With HSE06+D3, we obtain for rhombohedral Br2 Ca2 Te1 (R3m, No. 160) a cell volume per atom of 30.9 A^3/atom.
With DFT-r2SCAN, we obtain for trigonal Mg2 O3 Ti1 (P31m, No. 157) a largest site-resolved magnetic moment of 0.98 μ_B, a spontaneous magnetization of 0.00 T and an energy of the lowest non-ferromagnetic order relative to the ferromagnetic state of -34 meV per magnetic atom.
With r2SCAN+U, we obtain for orthorhombic Mo1 Nb1 O4 (Pbcn, No. 60) a net magnetization of 0.00 Bohr magnetons per atom.
Calculations on PbTiTeO6 (Pna21) with DFT-r2SCAN yield a cell volume per atom of 12.7 A^3/atom.
With r2SCAN+rVV10, we obtain for the (101) surface of Cs3SbTe4 (Pnma) (remark: perhaps lowered by a distortion) a γ_surf of 0.26 J/m^2.
With r2SCAN+rVV10, we obtain for rhombohedral Al1 Sb1 Te1 Zn1 (R3m, No. 160) an E_form of -0.37 eV/atom.
Calculations on the (11-20) surface of Zr3TiTa16N24 (P312) with DFT-r2SCAN yield a work function of 3.74 eV.
With r2SCAN+rVV10, we obtain for a (0001)-oriented surface of trigonal Co1 Li1 O18 Sr6 Ta4 (P-3, No. 147) (no spin) a γ_surf of 0.92 J/m^2.
With r2SCAN+U, we obtain for monoclinic K1 O6 Te1 V1 (Cc, No. 9) a G-modulus of 75 GPa and a Young's modulus of elasticity of 182 GPa.
Calculations on a (111)-oriented surface of triclinic Al4 Ge1 S1 Se3 (P1, No. 1) with r2SCAN+rVV10 (remark: perhaps lowered by a distortion) yield a γ_surf of 0.81 J/m^2.
With DFT-r2SCAN, we obtain for a (110)-oriented surface of cubic Fe4 Sb12 Th1 (Im-3, No. 204) (no spin) a VBM depth below vacuum of 4.78 eV.
With DFT-r2SCAN, we obtain for cubic Na1 O2 Ti1 (Fd-3m, No. 227) a density of 4.04 g/cm³, a signed distance to the hull of all other phases (positive above) of 32 meV atom⁻¹ and an atomization energy per atom of 5.53 eV/atom.
Calculations on tetragonal Co1 In5 Tb1 (P4/mmm, No. 123) with DFT-r2SCAN yield a room-temperature resistivity of 13.0 μΩ-cm.
With DFT-r2SCAN, we obtain for a (21-30)-oriented surface of hexagonal Ga1 Mg2 Zn3 (P63/mmc, No. 194) a work function of 4.06 eV.
Calculations on tetragonal Ge1 In4 Te5 (I4/m, No. 87) with r2SCAN+rVV10, from the optical spectrum yield an intraband plasma energy ħω_p of 4.55 eV.
With DFT-HSE06, we obtain for tetragonal H6 La2 Ni1 (I4/mmm, No. 139) a cell volume per atom of 10.4 A^3/atom.
With linear response in PBEsol, we obtain for tetragonal Mo1 Nb4 Sn2 Ti1 (P-4m2, No. 115) an electron-phonon coupling constant λ of 1.52.
Calculations on cubic Mg6 O8 Si1 (Fm-3m, No. 225) with DFT-HSE06 yield a cell volume per atom of 9.5 A^3/atom.
Calculations on the (201) surface of HgTe2 (Pa-3) with r2SCAN+rVV10 (remark: perhaps lowered by a distortion) yield a γ_surf of 0.26 J/m^2.
Calculations on triclinic Ge2 Hf1 Lu4 O12 (P-1, No. 2) with DFT-HSE06 yield a cell volume per atom of 12.1 A^3/atom.
Calculations on orthorhombic Ga1 Nb1 Si1 (Cmcm, No. 63) with r2SCAN+D4 yield a cell volume per atom of 15.3 A^3/atom.
Calculations on cubic Hf1 O8 Pd6 (Fm-3m, No. 225) with DFT-r2SCAN yield a density of 7.32 g/cm³, a signed distance to the hull of all other phases (positive above) of 47 meV atom⁻¹ and an atomization energy per atom of 4.76 eV/atom.
Calculations on a (110)-oriented surface of monoclinic Mo1 N3 Rb3 (C2/m, No. 12) with DFT-r2SCAN yield a γ_surf of 0.37 J/m^2.
Calculations on trigonal Ag1 Al1 Ga1 Na1 O4 (P3m1, No. 156) with DFT-HSE06 yield a computed band gap of 3.25 eV.